4H-SiC [P63mc], Cl on C's site next to interstitial N, in its lowest form at each charge; DFT-HSE06 (remark: not checked against measurements); lowest principal value of the elastic dipole (positive if it expands the crystal) (charge -1, Fermi level at the valence band top) 11.1 eV; middle principal value of the elastic dipole (positive if it expands the crystal) (charge -1, Fermi level at the valence band top) 14.0 eV; highest principal value of the elastic dipole (positive if it expands the crystal) (charge -1, Fermi level at the valence band top) 49.5 eV
wurtzite GaN [P63mc], F on N's site next to Mn on Ga's site, in its lowest form at each charge; DFT-HSE06 (remark: not checked against measurements); lowest principal value of the elastic dipole (positive if it expands the crystal) (charge +2, Fermi level at the valence band top) 0.9 eV; middle principal value of the elastic dipole (positive if it expands the crystal) (charge +2, Fermi level at the valence band top) 12.4 eV; highest principal value of the elastic dipole (positive if it expands the crystal) (charge +2, Fermi level at the valence band top) 15.1 eV
hexagonal La2O3 [P-3m1], F on O's site next to Sr on La's site, in its lowest form at each charge; DFT-r2SCAN (remark: the pair may not be bound; not checked against measurements); lowest principal value of the elastic dipole (positive if it expands the crystal) (charge -2, Fermi level at the valence band top) 0.8 eV; middle principal value of the elastic dipole (positive if it expands the crystal) (charge -2, Fermi level at the valence band top) 9.0 eV; highest principal value of the elastic dipole (positive if it expands the crystal) (charge -2, Fermi level at the valence band top) 9.5 eV
bixbyite In2O3 [Ia-3], Si on In's site next to Zn on In's site, in its lowest form at each charge; DFT-HSE06 (remark: not checked against measurements); lowest principal value of the elastic dipole (positive if it expands the crystal) (charge 0) -16.3 eV; middle principal value of the elastic dipole (positive if it expands the crystal) (charge 0) -11.5 eV; highest principal value of the elastic dipole (positive if it expands the crystal) (charge 0) -8.2 eV
monoclinic HfO2 [P21/c], nearest-neighbor Sn(Hf)–Si(Hf) pair, most stable geometry for each charge state; DD-r²SCAN (remark: the supercell may bias an open shell's anisotropy; not checked against measurements); lowest principal value of the elastic dipole (positive if it expands the crystal) (charge +1, Fermi level at the valence band top) -8.9 eV; middle principal value of the elastic dipole (positive if it expands the crystal) (charge +1, Fermi level at the valence band top) 4.5 eV; highest principal value of the elastic dipole (positive if it expands the crystal) (charge +1, Fermi level at the valence band top) 12.5 eV
diamond cubic Si [Fd-3m], Te on Si's site next to a vacancy of Si, in its lowest form at each charge; DFT-r2SCAN; lowest principal value of the elastic dipole (positive if it expands the crystal) (charge +1, Fermi level at the valence band top) -12.7 eV; middle principal value of the elastic dipole (positive if it expands the crystal) (charge +1, Fermi level at the valence band top) 1.7 eV; highest principal value of the elastic dipole (positive if it expands the crystal) (charge +1, Fermi level at the valence band top) 5.7 eV
sinoite (N2OSi2), As(i), in the lowest-lying minimum on its diffusion path; DFT-r2SCAN (remark: a rival form or path lies close; not checked against measurements); lowest principal value of the elastic dipole (positive if it expands the crystal) (charge +1, Fermi level at the valence band top) 0.3 eV; middle principal value of the elastic dipole (positive if it expands the crystal) (charge +1, Fermi level at the valence band top) 5.4 eV; highest principal value of the elastic dipole (positive if it expands the crystal) (charge +1, Fermi level at the valence band top) 11.7 eV
rock-salt MgO, nearest-neighbor Ti(Mg)–N(O) pair, most stable geometry for each charge state; DFT-HSE06 (remark: the supercell may bias an open shell's anisotropy; not checked against measurements); lowest principal value of the elastic dipole (positive if it expands the crystal) (charge 0) 2.9 eV; middle principal value of the elastic dipole (positive if it expands the crystal) (charge 0) 4.7 eV; highest principal value of the elastic dipole (positive if it expands the crystal) (charge 0) 4.7 eV
alpha-Al2O3 [R-3c], nearest-neighbor Ca(Al)–C(Al) pair, most stable geometry for each charge state; DD-r²SCAN (remark: not checked against measurements); lowest principal value of the elastic dipole (positive if it expands the crystal) (charge -2, Fermi level at the valence band top) 9.2 eV; middle principal value of the elastic dipole (positive if it expands the crystal) (charge -2, Fermi level at the valence band top) 30.5 eV; highest principal value of the elastic dipole (positive if it expands the crystal) (charge -2, Fermi level at the valence band top) 49.2 eV
zinc-blende SZn, substitutional vanadium impurity at the zinc site, most stable geometry for each charge state; DFT-r2SCAN (remark: not checked against measurements); lowest principal value of the elastic dipole (positive if it expands the crystal) (charge 0) 1.4 eV; middle principal value of the elastic dipole (positive if it expands the crystal) (charge 0) 1.4 eV; highest principal value of the elastic dipole (positive if it expands the crystal) (charge 0) 4.1 eV
wurtzite ZnO [P63mc], F on O's site next to Sn on Zn's site, in its lowest form at each charge; DD-r²SCAN (remark: the pair may not be bound; not checked against measurements); lowest principal value of the elastic dipole (positive if it expands the crystal) (charge +3, Fermi level at the valence band top) 17.4 eV; middle principal value of the elastic dipole (positive if it expands the crystal) (charge +3, Fermi level at the valence band top) 25.0 eV; highest principal value of the elastic dipole (positive if it expands the crystal) (charge +3, Fermi level at the valence band top) 25.0 eV
rock-salt CTa [Fm-3m], nearest-neighbor V(Ta)–Cu(Ta) pair, in the lowest-lying minimum on its diffusion path; DFT-r2SCAN (remark: a rival form or path lies close; not checked against measurements); lowest principal value of the elastic dipole (positive if it expands the crystal) -9.0 eV; middle principal value of the elastic dipole (positive if it expands the crystal) -4.2 eV; highest principal value of the elastic dipole (positive if it expands the crystal) -3.7 eV
zinc-blende InP [F-43m], nearest-neighbor H(i)–Se(P) pair, most stable geometry for each charge state; DD-r²SCAN (remark: the pair may not be bound); lowest principal value of the elastic dipole (positive if it expands the crystal) (charge +2, Fermi level at the valence band top) 9.1 eV; middle principal value of the elastic dipole (positive if it expands the crystal) (charge +2, Fermi level at the valence band top) 9.9 eV; highest principal value of the elastic dipole (positive if it expands the crystal) (charge +2, Fermi level at the valence band top) 12.2 eV
zinc-blende TeZn, nearest-neighbor V(Zn)–P(Te) pair, most stable geometry for each charge state; DFT-r2SCAN (remark: the pair may not be bound; not checked against measurements); lowest principal value of the elastic dipole (positive if it expands the crystal) (charge -2, Fermi level at the valence band top) -8.7 eV; middle principal value of the elastic dipole (positive if it expands the crystal) (charge -2, Fermi level at the valence band top) -8.1 eV; highest principal value of the elastic dipole (positive if it expands the crystal) (charge -2, Fermi level at the valence band top) -8.1 eV
zinc-blende SeZn [F-43m], nearest-neighbor H(i)–N(Se) pair, most stable geometry for each charge state; DD-r²SCAN (remark: not checked against measurements); lowest principal value of the elastic dipole (positive if it expands the crystal) (charge 0) -6.6 eV; middle principal value of the elastic dipole (positive if it expands the crystal) (charge 0) -6.6 eV; highest principal value of the elastic dipole (positive if it expands the crystal) (charge 0) -0.9 eV
diamond-cubic Ge [Fd-3m], nearest-neighbor V(Ge)–C(Ge) pair, most stable geometry for each charge state; DD-r²SCAN (remark: the spin is unsure); lowest principal value of the elastic dipole (positive if it expands the crystal) (charge 0) -25.2 eV; middle principal value of the elastic dipole (positive if it expands the crystal) (charge 0) -15.3 eV; highest principal value of the elastic dipole (positive if it expands the crystal) (charge 0) -1.9 eV
HfO4Zr [Pc], nearest-neighbor Ta(Hf)–Ga(Hf) pair, ordered alloy, lowest-energy configuration for each charge state; DD-r²SCAN (remark: not checked against measurements); lowest principal value of the elastic dipole (positive if it expands the crystal) (charge -2, Fermi level at the valence band top) -3.8 eV; middle principal value of the elastic dipole (positive if it expands the crystal) (charge -2, Fermi level at the valence band top) 8.7 eV; highest principal value of the elastic dipole (positive if it expands the crystal) (charge -2, Fermi level at the valence band top) 12.7 eV
zinc-blende AsGa, nearest-neighbor H(i)–Ga(As) pair, most stable geometry for each charge state; DFT-HSE06; lowest principal value of the elastic dipole (positive if it expands the crystal) (charge -1, Fermi level at the valence band top) 4.5 eV; middle principal value of the elastic dipole (positive if it expands the crystal) (charge -1, Fermi level at the valence band top) 5.6 eV; highest principal value of the elastic dipole (positive if it expands the crystal) (charge -1, Fermi level at the valence band top) 5.7 eV
monoclinic Ga2O3, nearest-neighbor Ti(Ga)–Ca(Ga) pair, most stable geometry for each charge state; DFT-HSE06 (remark: not checked against measurements); lowest principal value of the elastic dipole (positive if it expands the crystal) (charge 0) 12.6 eV; middle principal value of the elastic dipole (positive if it expands the crystal) (charge 0) 14.8 eV; highest principal value of the elastic dipole (positive if it expands the crystal) (charge 0) 17.6 eV
cubic O3Y2 [Ia-3], In(i), in the lowest-lying minimum on its diffusion path; DFT-r2SCAN (remark: not checked against measurements); lowest principal value of the elastic dipole (positive if it expands the crystal) (charge +3, Fermi level at the valence band top) 9.9 eV; middle principal value of the elastic dipole (positive if it expands the crystal) (charge +3, Fermi level at the valence band top) 9.9 eV; highest principal value of the elastic dipole (positive if it expands the crystal) (charge +3, Fermi level at the valence band top) 12.0 eV
beta-N4Si3 [P63/m], nearest-neighbor Ti(Si)–P(Si) pair, most stable geometry for each charge state; DFT-HSE06 (remark: the supercell may bias an open shell's anisotropy; not checked against measurements); lowest principal value of the elastic dipole (positive if it expands the crystal) (charge 0) 3.6 eV; middle principal value of the elastic dipole (positive if it expands the crystal) (charge 0) 9.4 eV; highest principal value of the elastic dipole (positive if it expands the crystal) (charge 0) 15.9 eV
wurtzite AlN, nearest-neighbor S(N)–B(Al) pair, most stable geometry for each charge state; DFT-r2SCAN (remark: not checked against measurements); lowest principal value of the elastic dipole (positive if it expands the crystal) (charge -1, Fermi level at the valence band top) 2.7 eV; middle principal value of the elastic dipole (positive if it expands the crystal) (charge -1, Fermi level at the valence band top) 6.2 eV; highest principal value of the elastic dipole (positive if it expands the crystal) (charge -1, Fermi level at the valence band top) 20.1 eV
rhombohedral AlLaO3 [R-3c], Hf(Al), most stable geometry for each charge state; DFT-HSE06 (remark: rough, as the host's stress is far from linear; not checked against measurements); lowest principal value of the elastic dipole (positive if it expands the crystal) (charge +1, Fermi level at the valence band top) 18.7 eV; middle principal value of the elastic dipole (positive if it expands the crystal) (charge +1, Fermi level at the valence band top) 20.7 eV; highest principal value of the elastic dipole (positive if it expands the crystal) (charge +1, Fermi level at the valence band top) 20.7 eV
cubic BAs [F-43m], Ni on B's site, in its lowest form at each charge; DD-r²SCAN (remark: not checked against measurements); lowest principal value of the elastic dipole (positive if it expands the crystal) (charge -1, Fermi level at the valence band top) 6.4 eV; middle principal value of the elastic dipole (positive if it expands the crystal) (charge -1, Fermi level at the valence band top) 7.0 eV; highest principal value of the elastic dipole (positive if it expands the crystal) (charge -1, Fermi level at the valence band top) 15.8 eV